Simulation summary

the antipolar Pbca phase of Hf₀.₅Zr₀.₅O₂ (in-plane lattice fixed to the polar phase's (001) plane at +1% biaxial strain, most stable orientation of this phase, one Hf₁₆Zr₁₆O₆₄ special quasirandom structure) was studied in HSE06 on r²SCAN+rVV10 geometries (remark: not checked against measurements), where its top of the occupied states relative to that of the polar orthorhombic Pca2_1 film, anion-aligned equals -0.13 eV and its CBM position referenced to the CBM of the polar Pca21 film, using anion alignment equals -0.21 eV.
w-Al₀.₆₇Sc₀.₃₃N:Lu with Lu at 16.7% of cation sites (stress-free, Al₂₄Sc₁₆Lu₈N₄₈ SQS supercell, one configuration) was studied in r²SCAN+rVV10, where its static dielectric tensor component ε_11 = ε_22 at constant strain (3 ∥ c) equals 10.10 and its clamped static relative permittivity along the c axis equals 15.43.
Within CCSD(T)//ωB97X-D3(BJ), dissociative electron ionisation of an isolated MnBr molecule (products: Mn, Br⁺, 2 e⁻) (remark: not checked against measurements; includes a large, rough spin-orbit shift) is found to have a thermochemical onset at 0 K of 14.55 eV.
Within GGA-PBEsol, Al on N's site in a stack of amorphous Al2O3 between TiN(001) electrodes with 5.2 more O per nm² (2.1 Å from the electrode's outer plane at interface 1, at a site bonded to 5 Ti, 8.6×10¹³ per cm²) (remark: one site in one model; the defect moves or rebonds away from this site; includes another atom's leaving its site) is found to have a Bader partial charge of Al of 2.53 e.
Within r²SCAN, amorphous indium gallium oxide (In:Ga = 3:1 in atomic ratio) with interstitial oxygen (-1 charge state, O coordinated to three In atoms at 2.14, 2.15 and 2.41 Å) (remark: a learned potential made the glass) is found to have a net atomic charge of that O from Bader analysis of -0.89 e.
One H2O molecule in amorphous InGaZnO4 (at one cell's lowest site, centred 2.09 Å from the nearest atom of the undisturbed glass, closest contact H to O 1.45 Å) was studied in r²SCAN+rVV10 (remark: not checked against measurements; a learned potential made the glass; for the intact gas, which may also react with the glass), where its incorporation energy relative to the isolated gas species (negative if bound) equals -0.83 eV and its zero-point correction to the dissolution energy equals 0.10 eV.
Within GGA-PBEsol, polar orthorhombic (Pca21) Hf0.5Zr0.5O2 with Fe on 12.5% of the cation sites and compensating vacancies on 3.12% of the O sites (stress-free, one quasi-random Hf14Zr14Fe4O62 cell, uniform polarization reversal with oxygen crossing the cation planes, through Pbcm) (remark: not checked against measurements; includes an atom's hop to another site; an electronic state is unsure) is found to have an energy barrier for polarization reversal of 123.1 meV per formula unit, an end-point energy difference of the switching path (final minus initial) at fixed dopant arrangement of 16.6 meV per formula unit and a P_s along c (ΔP/2) of 71.9 μC/cm².
gaseous IF5 (name: iodine pentafluoride) was studied in ωB97X-D3(BJ), where its Hirshfeld partial charge on iodine equals 0.96 e, its minimum Hirshfeld atomic charge q(F) equals -0.20 e and its most positive F net atomic charge by Hirshfeld partitioning equals -0.14 e.